At the r2SCAN meta-GGA level, B substituting for Si at the coincidence interface of tetragonal WSi2(110) with Ti-terminated TiN(111) (one solute atom per 0.71 nm², matched at 4:9 surface cells, rotated by 0.2°, TiN strained by 1.2% and 0.4%) (remark: not checked against measurements; an idealized interface, with no sites tried inside the TiN; the conductor would break within itself first) shows a free-surface segregation energy from a substitutional site in bulk WSi2 (negative if bound) (solute on the TiN fracture surface) of 0.58 eV.